Simulation summary

compound  space group  theory  remark  result
orthorhombic WCuAl2  #65  r2SCAN  -  mean Bader charge on tungsten atoms -2.48 e; mean Bader charge on copper atoms -0.60 e; mean Bader charge on aluminum atoms 1.54 e
cubic Ba6Sr2RhPt  #225  r2SCAN  -  unscreened plasma energy of the conduction electrons 2.45 eV; lowest-energy plasmon 5.32 eV; localized surface plasmon resonance quality factor −ε_1/ε_2 at 633 nm 0.26; fraction of incident sunlight absorbed by an opaque specimen 48 %; luminous transmittance of a 10 nm thick film 45 %; absorptive part ε_2 of the interband dielectric function averaged from 800 to 2500 nm 21
CsK2CdI5  I4/mcm  r2SCAN+rVV10  -  energy above the convex hull 6 meV per atom; cohesive energy per atom 2.64 eV per atom; D_calc 4.23 g/cm3; ΔE_f with SOC -1.377 eV per atom
orthorhombic LaNi2ZnAl4  #71  r2SCAN  -  magnitude of the Ni quadrupole coupling constant 7.49 MHz; Ni NQR frequency ν_NQR (highest line) 3.82 MHz; Zn-site V_zz -8.87 ×10²¹ V/m²; Zn quadrupolar asymmetry parameter η_Q 0.10; magnitude of the Zn quadrupole coupling constant 26.2 MHz; Zn NQR frequency ν_NQR (highest line) 7.83 MHz
RbUGeO5  C2/c  r2SCAN+U  -  minimum Ge–O interatomic distance 1.77 Å; minimum U–O interatomic distance 2.09 Å; minimum Rb–O interatomic distance 2.70 Å
monoclinic SrAuCrTe3  #11  HSE06  -  calculated lowest direct bandgap 0.29 eV
triclinic C15H9ClN4O  #2  r2SCAN+rVV10  -  minimum H–N interatomic distance 1.03 Å; minimum C–H interatomic distance 1.08 Å; minimum C–N interatomic distance 1.16 Å; closest N–N contact distance 1.30 Å; minimum C–O interatomic distance 1.37 Å; closest C–C contact distance 1.38 Å
La3RuGa  Pnma  r2SCAN  -  magnitude of the Ga quadrupole coupling constant 9.56 MHz; Ga NQR frequency ν_NQR (highest line) 5.04 MHz
HgMnI3  P-1  HSE06  -  max abs(m) in Mn atomic spheres 4.49 μ_B
ErCr6Ge6  Amm2  r2SCAN  metallic, and in good metals electrons carry most of the heat  Pugh's ratio B/G 1.05; longitudinal speed of sound 5.14 km/s; transverse sound velocity 3.33 km/s; average sound velocity 3.66 km/s; Debye characteristic temperature 435 K; minimum lattice thermal conductivity 1.1 W/m-K
C6H2N3Cl3  P21  HSE06  -  calculated lowest direct bandgap 4.24 eV; calculated electronic band gap E_g with SOC included 4.08 eV
tetragonal MgAg4Zn4  #139  r2SCAN  -  plasma frequency 8.29 eV; Fermi-surface rms average of v_F 13.0 ×10⁵ m/s; ρ_0λ product 9.59 ×10⁻¹⁶ Ω m²; plasma frequency along the direction where it is lowest 8.10 eV; maximum plasma frequency 8.65 eV; product of resistivity and electron mean free path along the most favourable axis 8.96 ×10⁻¹⁶ Ω m²